DFT results

SrIr2Zn (R-3m), neutral Ir vacancy, 32-atom cell, from the pure elements
functional: DFT-r2SCAN
formation enthalpy: 0.94 eV

CaZnIn4 (Cmcm), (110) surface, 13.0 Å film
functional: DFT-PBEsol
workfunction: 3.65 eV

FeSbSe (No. 14)
functional: DFT-r2SCAN
lattice parameter a: 6.205 angstrom
b lattice parameter: 6.100 angstrom
lattice parameter c: 6.210 angstrom

Mn3B4 (No. 71), (100)-oriented surface, 5.8 Å thick film
functional: DFT-HSE06
remark: doubtful: it includes the strain energy of another functional's geometry
surface energy: 2.76 J m⁻²

SrCaGa2 (Amm2), (110) surface, 9.1 Å film
functional: DFT-PBEsol
workfunction: 3.04 eV

HfCo2B2 (No. 139)
functional: DFT-r2SCAN
electronic DOS in a window of about ±0.2 eV centered on the Fermi energy: 0.330 states/eV per atom

ScTi5Co6 (No. 71)
functional: DFT-r2SCAN
lattice parameter a: 4.260 angstrom
b lattice parameter: 6.035 angstrom
lattice parameter c: 12.79 angstrom
calculated density: 6.444 g cm⁻³
average nearest-neighbour interatomic distance: 2.561 angstrom
shortest interatomic contact: 2.538 angstrom

delta1-molybdenum mononitride, Br-for-N substitution (Br_N), 12.5% Br doping
functional: PBEsol+DMFT
maximum long-time d-shell magnetic moment in the paramagnetic phase: 0.121 Bohr magnetons
instantaneous d-shell moment (maximum over sites): 1.730 Bohr magnetons

zinc telluride (ZnTe) (No. 181), Bi-for-Zn substitution (Bi_Zn), 1-in-12 replacement
functional: DFT-PBEsol
calculated widest DOS gap near the Fermi level EF: 0.601 eV
calculated E_gap (HOMO-LUMO): 0.000 eV
observed: undoped ZnTe (F-43m): band gap 2.26 eV (bulk)

Pt3Cu (No. 166), (10-10)-oriented surface, 5.5 Å thick film
functional: DFT-HSE06
remark: doubtful: it includes the strain energy of another functional's geometry
surface energy: 1.97 J m⁻²

MnNi2 (No. 141), (001)-oriented surface, 5.4 Å thick film
functional: PBEsol+SOC
surface energy: 2.44 J m⁻²

Y7Co2Te2 (No. 44)
functional: DFT-PBEsol
volume: 25.1 Å³ per atom